Simulation summary

| Crystal | Symmetry | Case | Method | Remark | Result | lab value |
|---|---|---|---|---|---|---|
| MgTe | P42/mnm | (100) surface, film thickness 3.9 Å | TASK | - | ionization potential 5.97 eV | - |
| alpha-CdP2 | - | point defect Ir_Cd, site fraction 1/16 | r2SCAN | - | theoretical largest energy gap near the Fermi level 0.732 eV; theoretical occupied-unoccupied gap 0.000 eV | undoped CdP2 (phase not stated): band gap 2.02 eV |
| orthorhombic CuGeO3 | Pmma | - | HSE03 | not the ground state | net spin moment 0.20 μB/atom | - |
| HfNiGe | P63mc | (11-20) surface, film thickness 8.1 Å | PBEsol | - | DOS within ~0.2 eV of EF 0.698 states/eV per atom | - |